DFT results

ordered In0.25Ga0.75P in P3m1, -3% biaxial strain in the (10-10) plane; GAM; average electron effective mass: 0.22 m_0